Within GGA-PBEsol, Co2 Ni1 Si6 (P-3m1, No. 164) is found to have a mean density of states in a window of roughly ±0.2 eV centred on E_F of 0.232 states/eV per atom. Within SevenNet-0+D3(BJ) (machine-learned potential), In2O2ClBr (Pmm2) (+0.75% shear strain between [100] and [001]) is found to have an E_strain of 0.041 meV atom⁻¹ and a shear stress of 0.083 GPa.